Pca2_1 HfO2 (100) slab in vacuum (6 cation layers), polar axis along c, in-plane lattice parameters relaxed, areas refer to the as-cut cell, clean surfaces / r2SCAN+rVV10 (remark: not checked against measurements; the film left that phase as it relaxed, and what it became depends on the search) / mean effective coordination number CN_eff for cation plane 1 from the top surface and its counterpart from the bottom surface 5.2 / mean effective coordination number CN_eff for cation plane 2 from the top surface and its counterpart from the bottom surface 6.3 / mean effective coordination number CN_eff for cation plane 3 from the top surface and its counterpart from the bottom surface 6.7